First-principles data

In-Ga-Zn oxide (amorphous, 1:4:1 metal atomic ratio), Ga atom (bonded to 4 O; 3.32 Å from the defect) at an O vacancy (charge 0; the missing O was bonded to 1 In, 1 Ga and 1 Zn; nearest metals Ga at 1.5 Å, In at 1.6 Å, Zn at 2.2 Å, Ga at 3.3 Å and Ga at 3.6 Å) by r2SCAN meta-GGA (remark: not checked against measurements; a learned potential made the glass; with the core hole its sign may differ) → initial-state chemical shift of the Ga 1s binding energy from its mean in the defect-free film -0.18 eV, Ga 1s BE shift (initial state only, same atom, defective minus pristine) 0.08 eV